{"formula": "amorphous Si₃N₄ surface bearing 4.3 fluorine atoms and 4.3 NH groups per square nanometer", "case": "etch step (*N)3SiF + HCl(g) → (*N)2SiClF + *NH (HCl breaking the Si-N back bond), at the Si that starts bonded to F at 1.58, N at 1.73, N at 1.77 and N at 1.80 Å, whose 1.77 Å bond breaks, 1.16 nm² cell", "xc": "RPBE//r2SCAN+rVV10", "remark": "not checked against measurements; one patch of a glass that a learned potential made; one site of one small amorphous model; the surface is metastable, as it has a lower form", "reactant adsorption energy (negative if bound) [eV]": -0.06, "net energy change from non-interacting reactants to product at the preferred site among those tested [eV]": -0.91}
{"formula": "initially bare TiN(100), then modified (N replaced by O: 8.4 per nm²)", "case": "recoil ejection of O from the surface, kick along the outward normal to the O atom, which has 5 O-Ti bonds to the surface and lies 0.18 Å below the highest atom, 0.71 nm² cell at 0 K, one trajectory after a recoil of 9.712 eV", "xc": "r2SCAN molecular dynamics", "O rise (t = 5.03 fs) [Å]": 0.54, "O rise (t = 10.28 fs) [Å]": 1.08, "O rise (t = 15.07 fs) [Å]": 1.52, "O rise (t = 21.73 fs) [Å]": 2.05, "O rise (t = 29.98 fs) [Å]": 2.58, "O rise (t = 38.29 fs) [Å]": 3.02}
{"formula": "Ar + Ba system (two neutral atoms in free space)", "case": "lowest electronic state found, spin-unrestricted", "xc": "scalar-relativistic MP2", "remark": "unlike r2SCAN's", "Nα − Nβ at R = 1 Å": 0.00, "Nα − Nβ at R = 1.2 Å": 0.00, "Nα − Nβ at R = 1.3 Å": 2, "Nα − Nβ at R = 1.5 Å": 0.00}
{"formula": "HfO₂", "sg": "Pca2₁", "case": "fluorine substituting for oxygen, on the O site with 3 Hf neighbours at a mean 2.10 Å, net spin 1 μB at charge 0 and 0 μB at charge -1, in a metastable form at charge 0", "xc": "r2SCAN", "remark": "one charge is never the lowest (negative U); such energies were too low in their lab check", "vertical photoionization energy for electron emission from charge state -1 [eV]": 1.63, "vertical PL energy, valence band hole captured by the defect at q = -1 [eV]": 3.31}